| compound | space group | case | functional | remark | result |
|---|---|---|---|---|---|
| HCN on Si-terminated tetragonal MoSi₂(112) with 16.9 preadsorbed Si atoms/nm² | - | 1.24 nm² of surface per periodic cell | rev-vdW-DF2 | the surface itself rearranges; the layer rearranges into a lower form than its reference; the layer has a lower arrangement that the search missed | Bader charge on the adsorbate (net) -1.37 e; adsorbate-induced work function change -0.08 eV; largest harmonic frequency of the adsorbed species 2879 cm^-1 |
| monoclinic HfO2(001) between Ti3AlC(001) electrodes | - | Hf atom (bonded to 5 O at 1.97 to 2.29 Å and 1 N at 2.75 Å; bonded to the added N; 2.7 Å into the monoclinic HfO2(001) from the electrode's outer plane) at interstitial N (0.4 Å outside the electrode's outer plane) in a stack | PBEsol ΔSCF on r2SCAN geometries | atoms' shifts narrowly missed their lab check; one small model of the interface; the stack's own moments are left out; a final state screened by an electron from the metal, up to 1 eV under the poorly screened one; the oxide's binding energies are probably too high | Hf 4f binding-energy shift from gaseous HfF₄ (Fermi-level reference for the solid, vacuum-level reference for the gas) -8.73 eV |
| the reaction CCCCO* → CCC* + CO* on Mo(110) | - | - | RPBE//rev-vdW-DF2 | not checked against measurements | ΔE of reaction with adsorbates at infinite separation -0.50 eV |
| bare HfO₂(1̄11) in the monoclinic phase | - | reaction HfCp(NMe2)3 → Hf(C5H5)(NMe2)2* + NMe2* (dissociative adsorption), cell cross-section 1.31 nm² parallel to the surface | ωB97M-V//r2SCAN+rVV10 | not checked against measurements | energy of the product relative to the separated reactants -3.28 eV; reaction energy ΔE, separated reactants → product, at the most favorable site found -4.24 eV |
| monoclinic ordered Hf₀.₅Zr₀.₅O₂ | Pc, No. 7 | Hᵢ–V_O center, polar orthorhombic, layer-by-layer Hf/Zr ordering on (001), defect charge -3, O site (nearest neighbors: 2 Zr at 2.04–2.16 Å, 1 Hf at 2.13 Å) | r2SCAN | such values missed their lab check | initial-state ΔEB(O 1s), defective minus perfect crystal, for a single atom 3.4 Å from the defect centre (lower signed value of 2 site types there) -0.56 eV; initial-state O 1s core-level binding energy shift relative to the pristine crystal for an atom 3.4 Å from the defect center (higher value of 2 inequivalent site types at that distance) -0.27 eV; O 1s XPS binding energy shift from the pristine host (initial-state approximation, one atom 3.7 Å away from the defect center) -0.77 eV; O 1s XPS binding energy shift from the pristine host (initial-state approximation, one atom 4.1 Å away from the defect center) -0.78 eV; initial-state ΔEB(O 1s), defective minus perfect crystal, for a single atom 4.3 Å from the defect centre (lower signed value of 2 site types there) -0.69 eV; initial-state O 1s core-level binding energy shift relative to the pristine crystal for an atom 4.3 Å from the defect center (higher value of 2 inequivalent site types at that distance) -0.57 eV |
| the gas-phase reaction Ge(iPr)Cl3 → GeHCl3 + propene | - | - | CCSD(T)//PBE0-D3(BJ) | not checked against measurements | ΔH‡_298K for a single step 366.3 kJ mol⁻¹ |
| amorphous InGaZnO₄ generated with a cooling rate of 270 K/ps | - | O atom (bonded to 1 In, 1 Ga and 2 Zn; 4.00 Å from the defect) at interstitial H (charge -1; as a hydroxyl; nearest metals Zn at 2.2 Å, Zn at 2.3 Å, In at 2.5 Å, In at 2.6 Å and In at 2.7 Å) | r2SCAN | such values missed their lab check; a learned potential made the glass; metals trap two of the electrons, and in HSE06 such forms are almost never as stable as charge +1; includes a lasting rearrangement of the glass | ¹⁷O C_Q 2.07 MHz; electric field gradient asymmetry parameter 0.69 |
| alpha-quartz silica | - | Y_Si defect, charge 0, spin 1/2, about C1 symmetry, nucleus: O with 2 Si at 1.60 to 1.61 Å, 2.6 Å from the atom with the most spin | r2SCAN on HSE06 geometries | in a test radical the isotropic part was over 25% off the all-electron value | ¹⁷O isotropic hyperfine coupling constant -4.79 MHz; A_dip(¹⁷O) (A∥ = A_iso + 2A_dip) -10.8 MHz |
| gaseous Ru(PH3)⁻ | - | doublet, anion of: (phosphine)ruthenium | ωB97X-D3(BJ) | a ground state's spin is unsure | d(Ru–P) 2.113 Å |
| gas-phase reaction GeCl3(NEt2) → GeHCl3 + EtN=CHMe | - | - | ωB97M(2)//PBE0-D3(BJ) | not checked against measurements | molar enthalpy of reaction, Δ_rH_m, at 298 K 100.2 kJ mol⁻¹ |
| Nb2N | P-31m | Al on Nb's site | r2SCAN | not checked against measurements | dissolution energy of Al with elemental bulk Al and Nb as reference states 1.31 eV |
| a-Si₃N₄ slab terminated by NH₂ (4.3 nm⁻²) and NH (4.3 nm⁻²) | - | reaction N-H* + HfCl4 → N-HfCl3* + HCl at a full inhibitor layer of methanesulfonic acid (bound by MeSO3H + NH2* → CH3SO3* + NH3; 3.4 per nm²), less one molecule per cell,, cell footprint 1.16 nm² | ωB97M-V//r2SCAN+rVV10 | not checked against measurements; an unconfirmed saddle; its edge-sharing tetrahedra may be unusually reactive; one patch of a glass that a learned potential made; the slab has a lower form | ETS − E(separated reactants) -0.11 eV; reaction barrier from the adsorbed state 1.20 eV; TS energy on the inhibited surface relative to that on the uninhibited surface, each at its best site 1.21 eV |
| alpha-arsenic telluride | - | Mgᵢ defect, Δμi = 0 for all elements, relative to the elemental phases | HSE06 | a lower state may be missing; not checked against measurements | defect formation energy with EF halfway between the VBM and CBM -0.95 eV; equilibrium charge state for a mid-gap Fermi level 2 e; defect formation energy ΔHD,q (q = +2, EF = EV) -1.71 eV |
| bare C54 TiSi₂(001) surface | - | reaction MoCl5 → MoCl3* + Cl* + Cl* (in which further bonds part too), A = 1.57 nm², P = 10 Pa | transition-state theory on r2SCAN+rVV10 | this method missed its lab check on sticking probabilities; other bonds change too; the slab has a lower form | common logarithm of the net per-site reaction rate in s⁻¹ at 150 °C, competition from other reactions ignored 4.2; common logarithm of the net per-site reaction rate in s⁻¹ at 250 °C, competition from other reactions ignored 4.1; common logarithm of the net per-site reaction rate in s⁻¹ at 350 °C, competition from other reactions ignored 4.0; common logarithm of the net per-site reaction rate in s⁻¹ at 450 °C, competition from other reactions ignored 3.8 |
| gaseous B(SiH3)2 | - | name: bis(silyl)boron | ωB97M-V//ωB97X-D3(BJ) | - | contribution of boron 2p atomic orbitals to the molecular orbital holding the excess electron in the relaxed anion 73 %; contribution of hydrogen 1s atomic orbitals to the molecular orbital holding the excess electron in the relaxed anion 16 %; proportion of the additional electron's orbital in the relaxed negative ion not described by the free atoms' occupied shells 8 %; √⟨r²⟩ of the excess-electron orbital at the anion's equilibrium structure 1.8 Å |
| amorphous In-Zn oxide (In:Zn = 1:3) | - | O atom (bonded to 1 In and 3 Zn; 3.75 Å from the defect) at interstitial H (charge +1; as a hydroxyl; nearest metals Zn at 2.3 Å, In at 2.7 Å, Zn at 2.7 Å, Zn at 2.8 Å and In at 2.8 Å) | r2SCAN | not checked against measurements; a learned potential made the glass; without the cell's charged background, about 0.2 eV higher per unit of positive charge; with the core hole its sign may differ | initial-state O 1s core-level binding energy shift relative to the O average in the defect-free film 0.40 eV; initial-state O 1s core-level binding energy shift relative to the same atom in the defect-free structure -0.06 eV |
| 4H-SiC | P63mc | Sr on Si's site, on the 2a site with 4 C neighbours at a mean 1.88 Å | DD-RSH-CAM | - | maximum stable charge state 2 e; q_min (lowest stable charge state) -2 e |
| isolated system of one neutral helium atom and one neutral lithium atom | - | lowest electronic state identified | scalar-relativistic r2SCAN | - | highest occupied molecular orbital energy at a separation of 2 Å -2.92 eV; highest occupied molecular orbital energy at a separation of 2.2 Å -2.98 eV; highest occupied molecular orbital energy at a separation of 2.4 Å -3.04 eV; highest occupied molecular orbital energy at a separation of 2.6 Å -3.09 eV; highest occupied molecular orbital energy at a separation of 2.8 Å -3.14 eV; highest occupied molecular orbital energy at a separation of 3 Å -3.17 eV |
| isolated system of one neutral tantalum atom and one neutral osmium atom | - | lowest-energy spin-unrestricted solution found | scalar-relativistic r2SCAN | - | twice the total spin projection (2S_z) at 1.3 Å 1; twice the total spin projection (2S_z) at 1.4 Å 1; twice the total spin projection (2S_z) at 1.5 Å 1; twice the total spin projection (2S_z) at 1.6 Å 1; twice the total spin projection (2S_z) at 1.8 Å 1; twice the total spin projection (2S_z) at 2 Å 1 |
| clean W(110) | - | O atom (in C5MoO5; bonded to C, and to 2 W of the surface) of the adsorbed product of the step Mo(CO)6 → Mo(CO)5* + CO*, adsorbate coverage of 0.88 per nm² | RPBE ΔSCF on r2SCAN+rVV10 geometries | its lab check passed, but had no case like this; the product may have lower forms | O 1s binding energy (referenced to the Fermi level, calibrated to one measured line) 531.46 eV |
| amorphous In-Ga-Zn-O (In:Ga:Zn = 1:3:2) | - | O atom (bonded to 3 Ga; 3.09 Å from the defect) at an O vacancy (charge +2; the missing O was bonded to 1 In, 1 Ga and 1 Zn; nearest metals In at 2.2 Å, Ga at 2.5 Å, Zn at 2.7 Å, Zn at 3.0 Å and Ga at 3.8 Å) | HSE06 on r2SCAN geometries | such values missed their lab check; a learned potential made the glass; includes a lasting rearrangement of the glass | ¹⁷O C_Q 6.10 MHz |
| gas-phase reaction BCl2(NHEt) → BHCl2 + HN=CHMe | - | - | CCSD(T)//PBE0-D3(BJ) | not checked against measurements | ΔH‡_298K for a single step 246.6 kJ mol⁻¹ |
| contact between (111)-oriented fcc Cu and (0001)-oriented hcp Ru with an interlayer of 6.8 C atoms per nm² | - | stack order bottom → top, 13:12 coincidence-lattice match, strained by at most 1.4%, twist angle 16° between consecutive crystals' close-packed rows | r2SCAN | an idealized interface | net Bader charge per unit area of the C -5.7 e/nm² |
| isolated system of one neutral argon atom and one neutral copper atom | - | lowest electronic state identified | scalar-relativistic r2SCAN | - | highest occupied molecular orbital energy at a separation of 1.8 Å -3.95 eV; highest occupied molecular orbital energy at a separation of 2 Å -4.14 eV; highest occupied molecular orbital energy at a separation of 2.2 Å -4.35 eV; highest occupied molecular orbital energy at a separation of 2.4 Å -4.56 eV; highest occupied molecular orbital energy at a separation of 2.6 Å -4.74 eV; highest occupied molecular orbital energy at a separation of 2.8 Å -4.81 eV |